Calculated properties

With r²SCAN+rVV10, we obtain for Hf0.5Zr0.5O2:Lu (Pca2₁, 6.25% cation-site substitution, 1.56% of O sites vacant for charge balance) (lattice-matched to the polar phase's (001) plane under +2% biaxial strain, own minimum-energy orientation, cation disorder from a single Hf15Zr15Lu2O63 SQS) an average QTAIM atomic charge of Lu of 2.21 e, an average QTAIM atomic charge of Hf of 2.73 e, an average QTAIM atomic charge of Zr of 2.69 e and an average QTAIM atomic charge of O of -1.36 e.